compound	system	method	remark	log10 of the uptake rate on TiN(100) over that on SiO2 (250 °C)	log10 of the uptake rate on TiN(100) over that on SiO2 (400 °C)	log10 of the uptake rate on TiN(100) over that on SiO2 (550 °C)
bare TiN(100) versus amorphous SiO2 with 4.1 OH per nm²	initial uptake of MoOCl4 after the inhibitor trimethoxy(propyl)silane (100 Pa; a layer with a one-molecule gap in each cell wherever it stays), precursor at 10 Pa	transition-state theory on r2SCAN+rVV10 (no better than guessing on published processes)	this method missed its lab check on sticking probabilities; first steps on ideal surfaces, not a film's selectivity; one patch of a glass that a learned potential made; the slab has a lower form; this approach missed its lab check on selectivity; uptake on TiN(100) may be too high	1.2	1.8	2.3